DFT results

Formula  Symmetry  System  Method  Remark  Smallest-magnitude principal component of the indium-115 hyperfine interaction [MHz]  Intermediate-magnitude principal value of the ¹¹⁵In hyperfine tensor [MHz]  A(¹¹⁵In) principal value (largest in magnitude) [MHz]
IGZO (InGaZnO4)  P2/m  Va(In)-Ga(Zn) associate, Ga and Zn ordered in rows, charge -1, spin 1/2, on the In site with 6 O at a mean 2.19 Å, about Cs symmetry, nucleus: In with 6 O at 2.11 to 2.29 Å, 3.97 Å from the atom with the most spin, mean of 2 alike  HSE  the isotropic part lacks core polarization  -2.38  -3.09  -3.16
bixbyite indium oxide  Ia-3  Mn(In), charge 0, spin 2, on the In site with 6 O at a mean 2.19 Å, about C2 symmetry, nucleus: In with 6 O at 2.10 to 2.23 Å, 3.87 Å from the atom with the most spin, mean of 2 alike  HSE  the isotropic part lacks core polarization  4.48  4.87  5.85